Calculated properties

harmonic transition-state theory on r2SCAN+rVV10//rev-vdW-DF2 run on step Cu(acac)2* → Cu(CH3C(O)CHC(CH2)O)(acac)* + H* on an Al-terminated θ-CuAl2(001) slab carrying 5.5 preadsorbed C2H5 per nm², 1.83 nm² cell, acac: acetylacetonate (remark: the same calculation in rev-vdW-DF2 missed its lab check on clean surfaces' barriers; the surface itself rearranges; the layer rearranges into a higher form than its reference, and a lower one may exist; an adsorbed state may be short-lived; it may split as it lands; may be too fast, as any rise to the separated fragments isn't counted) finished: log₁₀ of the forward rate constant kf (s⁻¹) at 300 °C = 1.1, log₁₀ of the forward rate constant kf (s⁻¹) at 400 °C = 2.9